Calculated properties

Formula  Symmetry  System  Functional  Mean distance to the nearest neighbour [Å]  Distance between the film's outermost nuclei [Å]  Shortest distance between two atoms [Å]
(010) Si2GeN4 surface  P21/m  slab thickness = 5.9 Å  LDA  1.682  4.921  1.607